PdRu6Sn4 (space group P3m1) was studied in PET-OMat-S (machine-learned potential), where its elastic modulus C11 equals 223.8 GPa, its elastic modulus C12 equals 169.2 GPa, its elastic modulus C13 equals 120.4 GPa, its elastic modulus C33 equals 247.7 GPa and its elastic modulus C44 equals 28.59 GPa.